First-principles data

compound  space group  case  functional  remark  result
wurtzite AlN  P6$_3$mc  Hf-Ti pair ($\mathrm{Hf_{Al}}$–$\mathrm{Ti_{Al}}$), charge 0, spin 1, about C1 symmetry, nucleus: N with 3 Al at 1.88 to 1.90 Å and 1 Hf at 2.09 Å, 4.8 Å from the atom with the most spin  PBEsol on HSE06 geometries  -  isotropic ¹⁴N hyperfine coupling a 2.82 MHz; axial ¹⁴N hyperfine coupling b (A∥ = a + 2b) 0.55 MHz; quadrupole coupling eQVzz/h of ¹⁴N -0.75 MHz; net spin on the atom (in its Voronoi cell) 0.034 electrons
wurtzite GaN  -  Ca-Zn pair ($\mathrm{Ca_{Ga}}$–$\mathrm{Zn_{Ga}}$), charge -1, spin 1/2, about Cs symmetry, nucleus: N with 2 Ga at 1.92 Å, 1 Zn at 2.03 Å and 1 Ca at 2.23 Å, with the most spin  PBEsol on HSE06 geometries  -  isotropic ¹⁴N hyperfine coupling a 16.8 MHz; axial ¹⁴N hyperfine coupling b (A∥ = a + 2b) 23.7 MHz; quadrupole coupling eQVzz/h of ¹⁴N 1.86 MHz; net spin on the atom (in its Voronoi cell) 0.509 electrons
β-Si$_3$N$_4$  -  C-Mg pair ($\mathrm{C_{N}}$–$\mathrm{Mg_{Si}}$), charge 0, spin 1/2, on the N site with 3 Si at a mean 1.73 Å, about C1 symmetry, nucleus: N with 3 Si at 1.71 to 1.72 Å, 2.56 Å from the atom with the most spin  PBEsol on HSE06 geometries  -  isotropic ¹⁴N hyperfine coupling a 2.22 MHz; axial ¹⁴N hyperfine coupling b (A∥ = a + 2b) 2.88 MHz; quadrupole coupling eQVzz/h of ¹⁴N -1.68 MHz; net spin on the atom (in its Voronoi cell) 0.052 electrons
monoclinic HfO2  P21/c  N on O's site next to Ta on Hf's site, charge +1, spin 1/2, on the O site with 3 Hf at a mean 2.08 Å, about C1 symmetry, nucleus: N with 1 Ta at 2.02 Å and 2 Hf at 2.16 to 2.22 Å, part of the defect and with the most spin  r²SCAN on HSE06 geometries  this charge is never the stable one; in a test radical the isotropic part was over 25% off the all-electron value  isotropic ¹⁴N hyperfine coupling a 42.9 MHz; axial ¹⁴N hyperfine coupling b (A∥ = a + 2b) 36.0 MHz
h-BN  P63/mmc  Be on B's site next to a vacancy of N, at the measured lattice, charge -1, spin 1/2, about C2v symmetry, nucleus: N with 3 B at 1.44 to 1.45 Å, 4.09 Å from the atom with the most spin, mean of 2 alike  HSE06 hybrid DFT  -  isotropic ¹⁴N hyperfine coupling a 1.50 MHz; axial ¹⁴N hyperfine coupling b (A∥ = a + 2b) 0.40 MHz; quadrupole coupling eQVzz/h of ¹⁴N -0.13 MHz; field-gradient asymmetry η 0.02; net spin on the atom (in its Voronoi cell) 0.008 electrons; net s spin on the atom (in its PAW sphere) 0.001 electrons
sinoite (Si$_2$N$_2$O)  -  B-N pair ($\mathrm{B_{Si}}$–$\mathrm{N_{O}}$), charge 0, spin 1, about C1 symmetry, nucleus: N with 3 Si at 1.71 to 1.73 Å, 2.79 Å from the atom with the most spin  r²SCAN on HSE06 geometries  in a test radical the isotropic part was over 25% off the all-electron value  isotropic ¹⁴N hyperfine coupling a 3.18 MHz; axial ¹⁴N hyperfine coupling b (A∥ = a + 2b) 1.33 MHz
diamond cubic Si  -  S-N pair ($\mathrm{S_{Si}}$–$\mathrm{N_{i}}$), charge 0, spin 1/2, about Cs symmetry, nucleus: N with 3 Si at 1.71 to 1.77 Å, part of the defect, 5.34 Å from the atom with the most spin  HSE06 hybrid DFT  the cell is far too small for this state  isotropic ¹⁴N hyperfine coupling a 0.98 MHz; axial ¹⁴N hyperfine coupling b (A∥ = a + 2b) 0.18 MHz; quadrupole coupling eQVzz/h of ¹⁴N -1.75 MHz; field-gradient asymmetry η 0.47; net spin on the atom (in its Voronoi cell) 0.003 electrons; net p spin on the atom (in its PAW sphere) 0.002 electrons
monoclinic ZrO$_2$  P2$_1$/c  N-Nb pair ($\mathrm{N_{O}}$–$\mathrm{Nb_{Zr}}$), charge +1, spin 1/2, on the O site with 3 Zr at a mean 2.09 Å, about C1 symmetry, nucleus: N with 1 Nb at 2.02 Å and 2 Zr at 2.19 to 2.25 Å, part of the defect and with the most spin  r²SCAN on HSE06 geometries  this charge is never the stable one; in a test radical the isotropic part was over 25% off the all-electron value  isotropic ¹⁴N hyperfine coupling a 42.3 MHz; axial ¹⁴N hyperfine coupling b (A∥ = a + 2b) 35.9 MHz